First-principles data

Calculations on ZrSnO$_4$ (001) (space group C2/c) (5.7-Å-thick slab) with r2SCAN+rVV10 yield an ionisation energy of 5.82 eV.
With DFT (PBEsol), we obtain for TaFe2Pb3O9 (space group P-3m1) a N(E) within ~0.4 eV of E$_F$ of 0.254 states/eV per atom, a DOS spin polarization near E$_F$ of -50.15 % and a largest local magnetic moment (spin contribution) of 2.858 Bohr magnetons.
Calculations on Sc5Se4S (space group Immm) with HSE06 hybrid DFT (remark: doubtful: it includes the strain energy of another functional's geometry) yield a formation energy per atom of -1.79 eV per atom.
Calculations on LiBa$_2$CuP$_2$ (space group P-6m2) with DFT (PBEsol) yield a calculated maximum bandgap in the neighbourhood of the Fermi energy of 0.229 eV and a calculated energy separation between the highest filled and lowest empty states of 0.229 eV.